Calculated properties

hydroxylated (101) face of α-cristobalite SiO2 with 4.9 OH nm⁻² present as single silanols, band of the antisymmetric deformation of CH3 bonded to N (mixed with the umbrella of CH3 bonded to N; 12 modes per cell) at the reacting site after the step B-O-H* + Hf(NMe2)4 → B-O-Hf(NMe2)3* + HNMe2 (earlier: BCl3 binds at O-H and loses Cl as HCl, then H2O replaces the grafted group's Cl with OH, releasing HCl (twice)), 1.6 nm² cell
functional: r²SCAN+rVV10
remark: such values missed their lab check in r2SCAN+rVV10; the product may have lower forms
min. harmonic freq. in the band: 1449 cm^-1
highest harmonic frequency in the band: 1510 cm^-1